Computed values

Calculations on an atomically thin sheet of ordered Sn₀.₅Ge₀.₅S₂ (uniaxial strain of +2% in the sheet plane, transverse to the shortest primitive vector) with PBE yield a CBM depth below vacuum of 5.7 eV.
Calculations on an atomically thin sheet of ordered W₀.₅Mo₀.₅Te₂ with PBE yield a CBM depth below vacuum of 3.7 eV.